Calculated properties

Q: What does r2SCAN give for monoclinic HfVS3 (space group C2/m, no. 12)?
A: The calculated E_gap is 0.84 eV.

Q: What does r2SCAN give for rhombohedral CaHgO2(01-12) surface (space group R-3m, no. 166)?
A: The surface energy σ is 0.48 J/m^2.

Task: estimate the r2SCAN+rVV10 result for Na7BiS2 (space group I41md).
Answer: ρ_calc 2.92 g/cc, signed distance to the hull of all other phases (positive above) 49 meV/atom and energy of cohesion 2.58 eV atom⁻¹

Q: What does HSE06 give for tetragonal MgScReN4 (space group P4122, no. 91)?
A: The calculated minimum direct band gap is 2.71 eV and the calculated electronic band gap E_g with SOC included is 2.70 eV.